Compound & System & Theory & Shortest Ce–O bond distance to the ligand's carboxyl O [Å] & Length of the longest cerium–carboxyl oxygen bond [Å] & d$_{min}$(Ce–OH2) [Å] & Longest Ce–OH2 bond length [Å] \\
\hline
aqueous [Ce(C$_3$H$_6$NO$_2$)(H$_2$O)$_6$]²⁺ ion & distorted dodecahedral, doublet, ligand bound by 2 carboxyl O; ligand, in any protonation state: β-alaninate & B3LYP-D4/C-PCM with no outer waters & 2.535 & 2.544 & 2.527 & 2.592 \\